DFT results

compound  space group  system  theory  remark  result
triclinic CuCoAs2O7  P1, triclinic  -  r²SCAN+U  without LO-TO splitting  highest zone-center phonon frequency 950 cm⁻¹
orthorhombic U(BH4)4  Cmcm, orthorhombic  -  r²SCAN+rVV10  -  net magnetic moment 0.10 μB per atom
Al8SbAs7  F-43m  electrons  HSE06 + spin-orbit coupling  -  Seebeck coefficient at 900 K (doping 1e+18 per cm³) -502 μV/K; Seebeck coefficient at 900 K (doping 1e+19 per cm³) -310 μV/K; Seebeck coefficient at 900 K (doping 1e+20 per cm³) -164 μV/K
NbP2Se6  P1  -  r²SCAN+rVV10 and HSE06  -  largest shear thickness coupling k2 1.3 %; largest clamped film e31f 0.28 C/m²; largest harvesting figure 0.55 GPa